First-principles data

| Crystal | Symmetry | Method | Result |
|---|---|---|---|
| C20H18Cr | P21/c | r²SCAN+rVV10 shifted to the HSE06 gap | refractive index in the long-wavelength limit 1.88; ion-clamped dielectric constant 3.52; n(589 nm) 2.00; birefringence in the long-wavelength limit 0.317; optical anisotropy Δn (589 nm) 0.470; direct optical absorption onset E_onset at 1 μm⁻¹ 2.30 eV |
| Ba4HfRu3O12 | R-3m | r²SCAN | B/G ratio 2.79; longitudinal wave velocity 5.20 km/s; transverse speed of sound 2.56 km/s; average speed of sound 2.87 km/s; Debye temperature T_D 355 K; minimal lattice thermal conductivity (k_min) 0.99 W/(m·K) |
| RbNa2TaO4 | I-42m | r²SCAN | rubidium 4p occupation number per atom 6.0; centroid of the occupied Rb 4p PDOS (E_VBM = 0) -8.46 eV; tantalum 5d occupation number per atom 2.6; centroid of the occupied Ta 5d PDOS (E_VBM = 0) -2.14 eV; oxygen 2p occupation number per atom 5.0; centroid of the occupied O 2p PDOS (E_VBM = 0) -1.09 eV |
| rhombohedral Bi₂MnTiO₆ | R3 | r²SCAN+U | absolute value of eQV_zz/h at the titanium nucleus 17.1 MHz; frequency of the uppermost Ti NQR line 3.66 MHz |
| cubic Ni₃Sb₄O₆F₆ | I-43m | r²SCAN+U | bulk elastic modulus 84 GPa |
| triclinic RbMnI₃ | P-1 | HSE | computed lowest direct bandgap 4.32 eV; computed band gap with SOC 4.12 eV |
| BaPdAl4 | Pmma | r²SCAN | Fermi-level DOS projected onto Ba 5d orbitals (per eV per Ba atom) 0.32; Fermi-level DOS projected onto Pd 4d orbitals (per eV per Pd atom) 0.11; Fermi-level DOS projected onto Al 3p orbitals (per eV per Al atom) 0.21 |
| orthorhombic Cs₂PdTeS | Imm2 | r²SCAN+rVV10 shifted to the HSE06 gap | refractive index in the long-wavelength limit 2.43; ion-clamped dielectric constant 5.90; n(589 nm) 2.78; birefringence in the long-wavelength limit 0.673; optical anisotropy Δn (589 nm) 1.162; direct optical absorption onset E_onset at 1 μm⁻¹ 2.52 eV |